* LuAgS2 (I41/amd), (001) surface: r²SCAN+rVV10 surface energy 0.65 J/m²
* Zr24P8H (110) (No. 3): r²SCAN+rVV10 surface energy 2.10 J/m²
* hexagonal perovskite Ba5Nb4O15: r²SCAN+rVV10 net magnetic moment 0.00 μB per atom
* Rb8KNa15Sb8Se32 (No. 82): HSEsol formation energy -0.88 eV per atom
* β-iron(II) molybdate: a learned potential, on slabs that it relaxed and DFT didn't mean surface energy of the equilibrium shape, from slabs that a learned potential relaxed and DFT didn't 0.45 J/m², share of the equilibrium shape on its main form of face, from slabs that a learned potential relaxed and DFT didn't 64 %, flatness of the equilibrium shape, from slabs that a learned potential relaxed and DFT didn't 1.02, elongation of the equilibrium shape, from slabs that a learned potential relaxed and DFT didn't 1.39, sphericity of the equilibrium shape, from slabs that a learned potential relaxed and DFT didn't 0.86
* CeHf7O16 (11-3) (No. 2): r²SCAN surface energy 1.15 J/m²
* Ta8Ru (I4/mmm): r²SCAN surface energy of the lowest termination of the easiest face 2.60 J/m²
* KYSiS4 (P21): r²SCAN formation energy -1.65 eV per atom
* Lu7Y8VO16(O2)8 (Cm), (010) surface: r²SCAN surface energy 1.35 J/m²
* AgCd2InS4 (Cm): HSE net magnetic moment 0.00 μB per atom
* Nb4W5 (310) (No. 139): r²SCAN surface energy 3.33 J/m²
* Nb13W3 (010) (No. 38): the study of adsorption in HSE06 (starting from r²SCAN's structures) adsorption energy of O by HSE06 -2.51 eV